Computed values

With r²SCAN, we obtain for L12 Pt3Ti (Pm-3m) a calculated bandgap of 0.00 eV.
With rVV10, we obtain for HfAlYN2 (C2/m) a density of states within about 0.4 eV of the Fermi energy of 0.426 states/eV per atom, a shear modulus (VRH average) of 66.85 GPa, a polycrystalline Young's modulus (Hill) of 172.4 GPa, a maximum phonon frequency at Γ (simulation cell) of 517.9 cm-1, an isotropic Poisson ratio (VRH) of 0.289 and a polycrystalline longitudinal sound velocity of 5.501 km s⁻¹.